Calculations on the third transition state for Si–N bond breaking in silicon nitride wet etching by aqueous H3PO4 (cluster model Si(NH2)(OH)2-NH2) (3 further explicit waters, etchant at 1 mol/L, associative path; at this point: Si-N breaks) with ωB97M-V/SMD//B3LYP-D4 yield a Wiberg bond order (WBO) of the silicon–nitrogen bond to the leaving group of 0.10, a net atomic charge of the silicon centre from intrinsic atomic orbitals of 1.92 e and an IAO atomic charge on the departing N atom of -0.85 e.
With HISS, we obtain for a single O2 molecule in an interstitial position in amorphous 1:2 Ga-Zn oxide (cavity-adjacent position occupied in the 0 charge state by spin-triplet O2, both O atoms uncoordinated by metal, εF at the CBM, chemical potential taken from O2 gas) (remark: a learned potential made the glass; not checked against measurements, and a related check on crystals missed; without dispersion; one site in one model; includes a lasting rearrangement of the glass) a formation energy in charge state -1 of 0.10 eV.
Calculations on substitutional Pd on the Si site in 4H-silicon carbide (most stable geometry for each charge state) with r²SCAN (remark: not checked against measurements) yield an acceptor ionization energy (0/−1) of 1.28 eV, a ∂(ε(0/-1) − E_VBM)/∂P of 6 meV/GPa and a pressure coefficient of the energy separation from the (0/-1) level up to the CBM of -4 meV/GPa.
With PBEsol on HSE06 geometries, we obtain for a H–vacancy defect pair (H_i–Va_Mg) in rock-salt magnesia (charge +1, spin 1, about Cs symmetry, nucleus: Mg with 6 O at 2.00 to 2.23 Å, 4.81 Å from the atom with the most spin) (remark: HSE06, which gave the structure, may spread the hole too far) a ²⁵Mg quadrupolar coupling constant CQ of 1.71 MHz and a net spin within the atom's Voronoi cell of 0.004 electrons.
With r²SCAN with HSE06 band edges, we obtain for La on Cd's site in zinc-blende CdS (F-43m) (remark: a further charge may be stable; this method missed its lab check) a highest stable charge state of 1 e and a lowest value of q among the stable charge states of 0.00 e.
With r²SCAN+rVV10, we obtain for the reaction HfCp(NMe2)3 → C11H22HfN3* + H* (by C-H scission; HfCp(NMe2)3 = (cyclopentadienyl)tris(dimethylamido)hafnium) at a full inhibitor layer of ethanol (bound by EtOH → C2H5O* + ½ H2; 4.7 per nm²), less one molecule per cell, on pristine Cu(111) (cell footprint 1.48 nm²) (remark: the inhibitors move aside, over an unknown barrier) a net Bader charge of the reacting Cu atom at the TS of 0.12 e, a net Bader charge of the reacting C atom at the TS of 0.47 e and a net Bader charge of the reacting H atom at the TS of -0.25 e.
Calculations on a single N adatom on Ir(111) with transition-state theory on PBEsol with r²SCAN+rVV10's prefactor (remark: the same calculation in r2SCAN+rVV10 missed its lab check on barriers) yield a hopping rate per path in the easiest direction at 25 °C of 3.1 s⁻¹, a hopping rate per path in the easiest direction at 100 °C of 1000 s⁻¹, a hopping rate per path in the easiest direction at 250 °C of 770000 s⁻¹ and a hopping rate per path in the easiest direction at 400 °C of 3e+07 s⁻¹.
Calculations on water-induced Si–Br bond scission in the Si(SiH3)3–Br cluster model of post-halogen-etch Si in aqueous media (associative pathway in pure water, 3 extra explicit H2O) with r²SCAN-D4/SMD//B3LYP-D4 (remark: this method missed its lab check; no saddle was found, so a constrained structure stands in for it) yield a G(TS1) − G(separated reactants) for Si–O formation at 25 °C of 25.9 kJ mol⁻¹.
With PBEsol on HSE06 geometries, we obtain for Ge on Si's site next to interstitial H in β-Si3N4 (P63/m) (charge 0, spin 1/2, about Cs symmetry, nucleus: H with 1 N at 1.00 Å, part of the defect, 2.36 Å from the atom with the most spin) (remark: this charge is never the stable one) an A_iso(¹H) of 0.21 MHz, a ¹H anisotropic hyperfine constant b (A∥ = a + 2b) of 1.45 MHz and a net spin within the atom's Voronoi cell of 0.001 electrons.
Calculations on the reaction N-TiCl3* + NH3 → N-TiCl2(NH2)* + HCl (co-reactant's ligand exchange; following N-H* + TiCl4 → N-TiCl3* + HCl; the grafted Ti is bonded to one N and two NH of the surface) on TiN(111), with a full layer of NH in the places of the next N (cell cross-section 0.93 nm² parallel to the surface) with RPBE//r²SCAN+rVV10 (remark: r2SCAN+rVV10 missed its lab check on barriers; a lower path may exist) yield a surface reaction barrier from the adsorbed reactant, E_act of 1.42 eV, a TS energy vs. separated reactants of 1.16 eV, a reverse barrier from the adsorbed products of 0.15 eV and a max(Ej − Ei) over all states i and later states j of the reaction path, including the desorbed state of 1.42 eV.
Calculations on substitutional Cl at the O site in amorphous Ga2O3 (3-fold O site, pre-defect bonds to Ga of 1.90/1.90/1.98 Å) with DD-PBE0 (remark: a learned potential made the glass; not checked against measurements; one site in one model) yield a reaction energy for filling the oxygen vacancy with ½Cl2 (charge state 0 → +1, Fermi level at the CBM, negative if favorable) of -0.38 eV and a reaction energy for filling the oxygen vacancy with ½Cl2 (charge state +2 → +1, Fermi level at the CBM, negative if favorable) of -2.70 eV.
Calculations on the reaction Cl* + H* → HCl(g) (recombinative desorption; both atoms leave one Ge atom) with both atoms from the first of two neighbouring top atoms that aren't dimerised (GeH-Cl and GeH-H) on otherwise H-covered Si(001)-2×1, with its top three layers of Ge (cell cross-section 2.36 nm² parallel to the surface) with HSE06-D3(BJ)//r²SCAN+rVV10 (remark: r2SCAN+rVV10 missed its lab check on barriers) yield an Ea of 1.93 eV and a reverse barrier from the adsorbed products of 0.75 eV.
With ωB97M-V//r²SCAN+rVV10, we obtain for the reaction O-H* + SiMe2(NMe2)2 → O-SiMe2(NMe2)* + HNMe2 (SiMe2(NMe2)2 = bis(dimethylamino)dimethylsilane) on amorphous HfO2 with 6.7 OH per nm² (1.19 nm² cell) (remark: not checked against measurements; one patch of a glass that a learned potential made) a reaction energy before product desorption, relative to the separated reactants of -1.37 eV.
With r²SCAN, we obtain for an O atom (bonded to 2 In and 2 Zn; 3.27 Å from the defect) at an O vacancy (charge +2; the missing O was bonded to 2 In and 2 Zn; nearest metals Zn at 2.4 Å, In at 2.4 Å, In at 2.4 Å, Zn at 2.9 Å and Zn at 3.4 Å) in amorphous multicomponent oxide with In, Ga and Zn cations in a mole ratio of 1:1:4 (remark: such values missed their lab check; a learned potential made the glass) an oxygen-17 quadrupolar coupling C_Q of -2.97 MHz and an electric field gradient asymmetry parameter of 0.42.
Calculations on oxygen interstitial defect in a-Ga-Zn-O, Ga/Zn = 1/1 (at a site where it rests at charge 0 as a peroxide ion, with O bonded to Ga at 1.98 Å, Zn at 2.15 Å, and O bonded to Ga at 1.92 Å, Zn at 1.98 Å, Zn at 2.15 Å, Fermi level at the conduction band minimum, against ½O2) with DD-PBE0 (remark: a learned potential made the glass; not checked against measurements, and a related check on crystals missed; one site in one model) yield a formation energy in charge state 0 of 1.10 eV and a formation energy in charge state -2 of -2.60 eV.
Calculations on H3PO4-induced Si–O scission of Si(NHSiH3)2(OH)-OSiH3 (SiON cluster model) in water (3 added explicit waters, c(etchant) = 1 mol/L, along the associative path) with r²SCAN-D4/SMD//B3LYP-D4 (remark: this method missed its lab check; the change with temperature is unreliable) yield a decadic logarithm of the Eyring–Polanyi rate per bond in s⁻¹ at 80 °C with etchant at 1 mol dm⁻³ of 2.4 and a decadic logarithm of the Eyring–Polanyi rate per bond in s⁻¹ at 160 °C with etchant at 1 mol dm⁻³ of 2.0.
With r²SCAN+rVV10 on rescaled rev-vdW-DF2 geometries, we obtain for the IrAl(110) slab with one N atom substituted at the Ir site 0.3 Å below its Al/Ir-terminated surface (N shifts off the site during geometry optimization) (remark: the same calculation in rev-vdW-DF2 missed its lab check on pure metals) an E_subst for N replacing Ir, with μ(N) = E(NH3, gas) − (3/2)E(H2, gas) and μ(Ir) = E(solid Ir) per atom of 3.19 eV and a segregation energy E_seg with respect to the same type of site at a depth of 4.4 Å (negative if this site is favoured) of -0.95 eV.
With HSE06 on r²SCAN geometries, we obtain for an O atom (neighbours Ga at 1.81 Å (which has 4 O), In at 2.11 Å (5 O), In at 2.16 Å (5 O); 2.63 Å from the defect) at interstitial H (charge -1; as H on metal; nearest metals In at 1.8 Å, In at 2.0 Å, In at 3.0 Å, Ga at 3.0 Å and Zn at 3.2 Å) in amorphous multicomponent oxide with In, Ga and Zn cations in a mole ratio of 2:1:2 (remark: such values missed their lab check; a learned potential made the glass; usually not the lowest form at this charge) an oxygen-17 quadrupolar coupling C_Q of 4.41 MHz and an electric field gradient asymmetry parameter of 0.47.
Calculations on an O atom (bonded to 3 In and 1 Zn; 2.72 Å from the defect) at an O vacancy holding one H (charge +1; as H on metal; the missing O was bonded to 2 In and 2 Zn; nearest metals Zn at 2.0 Å, Zn at 2.0 Å, In at 2.1 Å, Zn at 3.2 Å and Ga at 3.3 Å) in amorphous InGaZnO4 quenched at 270 K/ps with r²SCAN (remark: not checked against measurements; a learned potential made the glass; includes a lasting rearrangement of the glass; without the cell's charged background, about 0.2 eV higher per unit of positive charge; with the core hole its sign may differ) yield an initial-state oxygen 1s core-electron binding energy minus its mean value in the film without defects of 0.39 eV and an initial-state chemical shift of the O 1s XPS binding energy from the same atom's defect-free value of 0.10 eV.
With r²SCAN on r²SCAN+rVV10 geometries, we obtain for N in place of O at the 180° domain wall on (100) in polar orthorhombic (Pca21) Hf0.5Zr0.5O2 (with the tetragonal pattern reversed and the polar layers in register, cations ordered in planes that alternate along c, charge -1, defect at (0.25, 0.25, 0.25) of the non-polar parent's cell, 4-fold O site, one defect per 51 Å² of wall) (remark: not checked against measurements; uncorrected for its images' field, which can attract the wall) a magnitude of the energy change of the defect from one domain to the other of 0.004 eV.
Calculations on the aqueous equilibrium [Bi(NH3)(H2O)7]³⁺ + NH3 ⇌ [Bi(NH3)2(H2O)6]³⁺ + H2O with r²SCAN-D4/SMD//B3LYP-D4 with no outer waters (remark: the same calculation in ωB97M-V/SMD missed its lab check; the method's mean absolute error on like measurements is 8.8 log units) yield a decadic logarithm of the complexation constant at 25 °C of 4.8.
Calculations on Al/Rh-terminated RhAl(110) with adsorbed CH3CHCHC(CH3)O with r²SCAN+rVV10//rev-vdW-DF2 (remark: the same calculation in rev-vdW-DF2 missed its lab check) yield an adsorption energy E_ads (negative = bound) of -1.94 eV and a formation energy relative to CH4(g), H2O(g) and H2(g) of 4.14 eV.
Calculations on Hf on Y's site in YAG (Y3Al5O12) (Ia-3d) with HSE (remark: spin-orbit coupling matters here, and is left out; less sure for a partly filled d or f shell; the host's gap may be too narrow; this method missed its lab check) yield a charge-state transition level (+1/0) referenced to the VBM of 5.48 eV and a donor ionization energy (+1/0) of 0.82 eV.
With r²SCAN+rVV10 on r²SCAN geometries, we obtain for an extra Al atom in amorphous SiBCN with 8% H (Fermi level at mid-gap) (remark: not checked against measurements; the glass is a bond-switching model; the guest binds to a flaw of the glass in some cells) a stable charge state q of 1 e.